{"compound": "SiHF3 on the Si-terminated ZrSi2(021) surface (axes c < a < b)", "method": "rev-vdW-DF2", "internal F-Si bond length of the adsorbate [Å]": 1.59, "internal Si-H bond length of the adsorbate [Å]": 1.47}